Computed values

Task: estimate the DFT-PBE result for HT-clinoenstatite MgSiO3 (uniaxial [100] strain of +1%, laterally clamped).
Answer: mean nearest-neighbour distance 1.713 angstrom, min. O–1NN distance 1.610 angstrom and maximum distance from O to its first-shell neighbors 1.683 angstrom

Task: estimate the r²SCAN+rVV10 result for ZrMoS4 (P-6m2, hexagonal) (same cell size and shape as ZrMoSe4).
Answer: mean nearest-neighbour distance 2.533 angstrom and mean distance between the sulfur site and the 3 closest atoms 2.533 angstrom

Q: What does DFT-PBEsol give for MgZn2SeTe2 (Imm2, orthorhombic) ((001) biaxial strain, ε_∥ = -2.4%, ε_⊥ = 0)?
A: The mean nearest-neighbour distance is 2.532 angstrom, the min. Te–1NN distance is 2.578 angstrom and the maximum distance from Te to its first-shell neighbors is 2.714 angstrom.

Task: estimate the DFT-PBE result for RbO4I (F-43m, cubic) (pressurized to 6 GPa) (remark: doubtful).
Answer: mean nearest-neighbour distance 2.053 angstrom

Task: estimate the DFT-PBE result for Ag3Bi2 (P-3m1, trigonal) (remark: doubtful).
Answer: mean nearest-neighbour distance 2.944 angstrom, unit-cell parameter a 4.769 angstrom and avg. 1NN shell distance (Ag site) 3.036 angstrom

Task: estimate the DFT-PBEsol result for Li2TaNbO6 (R3, rhombohedral) (uniaxial [0001] strain of +2%, laterally clamped).
Answer: mean nearest-neighbour distance 1.935 angstrom, min. Nb–1NN distance 1.897 angstrom and maximum distance from Nb to its first-shell neighbors 2.107 angstrom

Task: estimate the DFT-PBEsol result for RbSrFe4As4 (C2/m, monoclinic) (same cell size and shape as KSrFe4As4).
Answer: mean nearest-neighbour distance 2.476 angstrom and mean distance between the rubidium site and the 20 closest atoms 3.526 angstrom

Task: estimate the DFT-PBEsol result for IrAl2 (P4/mmm, tetragonal) (uniaxial [110] strain of +1.5%, laterally clamped).
Answer: mean nearest-neighbour distance 2.561 angstrom, min. Al–1NN distance 2.561 angstrom and maximum distance from Al to its first-shell neighbors 3.056 angstrom